Formula & Symmetry & Method & Remark & Alloy formation enthalpy from the R3m parent compounds La$_{3}$FeBi and La$_{3}$RuBi [meV per atom] \\
\hline
rhombohedral Bi$_{2}$RuFeLa$_{6}$ & R3m, No. 160 & DFT-PBEsol & doubtful: the cell and its end members may not have kept one structure & -0.679 \\